Calculated properties

compound & space group & functional & result \\
\hline
CaPa(PO$_{4}$)$_{2}$ & P$\bar{1}$ & r²SCAN & nearest neighbours (P–O) 1.53 Å; nearest neighbours (Pa–O) 2.35 Å; nearest neighbours (Ca–O) 2.42 Å \\
PaOSeI & R3m & r2SCAN+rVV10 & nearest neighbours (Pa–O) 2.25 Å; nearest neighbours (Pa–Se) 2.88 Å; nearest neighbours (O–I) 3.18 Å \\
BaZnSb$_{2}$ & P4/nmm & r2SCAN+rVV10 & nearest neighbours (Zn–Sb) 2.74 Å; nearest neighbours (Sb–Sb) 3.14 Å; nearest neighbours (Ba–Sb) 3.53 Å \\
Ir$_{2}$VGa & P4/mmm & r²SCAN & nearest neighbours (Ir–Ga) 2.64 Å; nearest neighbours (Ir–V) 2.65 Å \\
Nb$_{3}$SI$_{6}$Br & P3m1 & r2SCAN+rVV10 & nearest neighbours (Nb–S) 2.40 Å; nearest neighbours (Nb–I) 2.74 Å; nearest neighbours (Nb–Br) 2.93 Å \\
alpha-rubidium azide & - & r²SCAN & nearest neighbours (N–N) 1.18 Å; nearest neighbours (Rb–N) 3.10 Å \\
Au$_{4}$ZnIn & P2$_{1}$/m & r²SCAN & nearest neighbours (Au–Zn) 2.57 Å; nearest neighbours (Au–In) 2.78 Å; nearest neighbours (Au–Au) 2.84 Å \\
Ir$_{3}$InB & Pm$\bar{3}$m & r²SCAN & nearest neighbours (Ir–B) 2.07 Å; nearest neighbours (Ir–In) 2.93 Å \\
TlAcTiS$_{4}$ & P2$_{1}$/m & r2SCAN+rVV10 & nearest neighbours (Ti–S) 2.24 Å; nearest neighbours (Ac–S) 2.99 Å; nearest neighbours (Tl–S) 3.19 Å \\
manganese orthostannate (Mn$_{2}$SnO$_{4}$) & Pbam & r2SCAN+U & nearest neighbours (Sn–O) 2.06 Å; nearest neighbours (Mn–O) 2.12 Å \\
Y$_{4}$MgAl$_{12}$ & Im$\bar{3}$m & r²SCAN & nearest neighbours (Al–Al) 2.71 Å; nearest neighbours (Mg–Al) 2.80 Å; nearest neighbours (Y–Al) 3.11 Å \\
Ba2NiPdZn6 & Fm-3m & r²SCAN & nearest neighbours (Ni–Zn) 2.32 Å; nearest neighbours (Pd–Zn) 2.48 Å; nearest neighbours (Ba–Zn) 3.40 Å \\